r2SCAN+rVV10 gives Ta(NtBu)(NEt2)3 adsorbed on Si(100)-(2×1), with one NH2 and one H on each dimer, and every NH2 on the same side of the row (coverage 0.42 per nm², intact) (remark: not checked against measurements) an adsorption energy (negative if bound) of -0.87 eV.
r2SCAN+rVV10//rev-vdW-DF2 predicts that NiCp(NO) adsorbed on Al/Ni-terminated NiAl(110) precovered with 4.3 C2H5 per nm² (0.94 nm² cell) (remark: the same calculation in rev-vdW-DF2 missed its lab check on clean surfaces; the layer rearranges into a higher form than its reference, and a lower one may exist) has an adsorption energy (negative if bound) of -2.47 eV and a change in adsorption energy from the clean surface (positive if weaker) of 0.04 eV.
rev-vdW-DF2 predicts that CH3CH2CH3 on the Si/Ti-terminated (0001) surface of Ti5Si3 (remark: this method missed its lab check; the program warned about an electronic state) has an adsorption energy (negative if bound) of -0.48 eV and a formation energy (against CH4(g) and H2(g)) of 0.85 eV.
r2SCAN+rVV10//rev-vdW-DF2 predicts that SiH3CH3(ads) on Mo3Si(110) (Si-term., 3.7 N(CH3)2/nm² preadsorbed) (periodic surface cell of 1.35 square nanometres) (remark: the same calculation in rev-vdW-DF2 missed its lab check on clean surfaces; the layer rearranges into a higher form than its reference, and a lower one may exist; the search may have missed a lower arrangement of the layer) has an adsorption energy (negative if bound) of -1.25 eV and a change in adsorption energy from the clean surface (positive if weaker) of 0.29 eV.